low-temperature LaIr2Si2, (100) surface plane, t_film = 8.3 Å by vdW-DF-cx => DOS within ~0.2 eV of EF 0.433 states/eV per atom
Ta2AsP (Imm2, no. 44), (010) surface plane, t_film = 5.1 Å by PBE => DOS within ~0.2 eV of EF 0.845 states/eV per atom
TiMoRe2 (Fm-3m, no. 225), (110) surface plane, t_film = 4.4 Å by r2SCAN+SOC (remark: doubtful) => DOS within ~0.2 eV of EF 0.837 states/eV per atom
ZrTiSe3Te (Pm, no. 6), sheet, 2L by LDA (remark: doubtful: differences from other cells or methods may come from unequal k-meshes, smearings or other settings) => DOS within ~0.2 eV of EF 0.258 states/eV per atom
L12 Fe3Pd, (111) surface plane, t_film = 6.4 Å by vdW-DF => DOS within ~0.2 eV of EF 1.277 states/eV per atom, spin polarisation near the Fermi level -67.39 %, largest single-site spin moment (m_max) 2.883 Bohr magnetons
SrCu2Sb2 (P4/nmm), (100) surface, 6.9 Å film by PBE => DOS within ~0.2 eV of EF 0.417 states/eV per atom
Ta2MoCo (Fm-3m, no. 225) by PBE => DOS within ~0.2 eV of EF 0.691 states/eV per atom, average band velocity magnitude at EF 3.485 10⁵ m/s, spin polarisation near the Fermi level 49.73 %, Voigt–Reuss–Hill shear modulus 92.24 GPa, E_VRH 242.4 GPa, second-order elastic constant C11 341.2 GPa
Pd2Pt4Ge3 (Amm2, no. 38) by PBE => DOS within ~0.2 eV of EF 0.212 states/eV per atom
Lu (P63/mmc), (0001) surface, 13.4 Å film by PBEsol+SOC => DOS within ~0.2 eV of EF 2.122 states/eV per atom
CoAg (P4/nmm), (110) surface, 7.7 Å film by PBE => DOS within ~0.2 eV of EF 0.610 states/eV per atom, spin polarisation near the Fermi level -52.71 %, largest single-site spin moment (m_max) 1.802 Bohr magnetons
Th2CoN3 (Immm, no. 71) by PBEsol => DOS within ~0.2 eV of EF 0.445 states/eV per atom
TiCrTe4 (C2/m), sheet, 1 layer by rev-vdW-DF2 => DOS within ~0.2 eV of EF 0.413 states/eV per atom, largest single-site spin moment (m_max) 2.649 Bohr magnetons
CoNiGeSi (P21/m, no. 11), (001) surface plane, t_film = 5.9 Å by PBE => DOS within ~0.2 eV of EF 0.678 states/eV per atom
ZrTi5N6 (C2/m, no. 12), (010) surface plane, t_film = 4.6 Å by PBE => DOS within ~0.2 eV of EF 0.495 states/eV per atom
ZrTiN (Cmmm, no. 65), (010) surface plane, t_film = 11.5 Å by LDA => DOS within ~0.2 eV of EF 0.905 states/eV per atom
orthorhombic NiGe (Pnma), (100) surface, 8.1 Å film by r2SCAN => DOS within ~0.2 eV of EF 0.549 states/eV per atom
CrB4 (Pnnm, no. 58), (010) surface plane, t_film = 5.4 Å by r2SCAN => DOS within ~0.2 eV of EF 0.314 states/eV per atom
BaTaS3 (P63/mmc, no. 194), (10-10) surface plane, t_film = 11.7 Å by PBE (remark: doubtful) => DOS within ~0.2 eV of EF 0.292 states/eV per atom
NbSnS2Se2 (Cm, no. 8), sheet, 1L by rev-vdW-DF2 => DOS within ~0.2 eV of EF 0.399 states/eV per atom
L11 NiCu (R-3m), (10-10) surface, 5.6 Å film by PBEsol => DOS within ~0.2 eV of EF 1.298 states/eV per atom
HfTaC2 (P4/mmm, no. 123), (110) surface plane, t_film = 4.5 Å by optB88-vdW => DOS within ~0.2 eV of EF 0.308 states/eV per atom
HfZr2N3 (Immm, no. 71) by vdW-DF-cx => DOS within ~0.2 eV of EF 0.309 states/eV per atom
CsMn2P2 (I4/mmm), (101) surface, 3.6 Å film by LDA (remark: doubtful) => DOS within ~0.2 eV of EF 0.567 states/eV per atom, spin polarisation near the Fermi level -26.79 %
NbAs2 (C2/m, no. 12) by PBEsol => DOS within ~0.2 eV of EF 0.094 states/eV per atom